| crystal | case | method | remark | ECN(Y) | mean bond length at Y sites [Å] | ECN(Hf) | mean bond length at Hf sites [Å] | ECN(O) | mean bond length at O sites [Å] |
|---|---|---|---|---|---|---|---|---|---|
| t-HfO₂:Y (P42/nmc) with 6.25% Y on the cation sublattice and 1.56% charge-compensating V_O on the O sublattice | on a (001) polar-phase template at +3% epitaxial strain, in its own energetically favored orientation, one Hf₃₀Y₂O₆₃ quasirandom configuration | r2SCAN+rVV10 | the tetragonal cell is distorted, and is tetragonal only on average | 7.4 | 2.339 | 6.1 | 2.113 | 3.1 | 2.124 |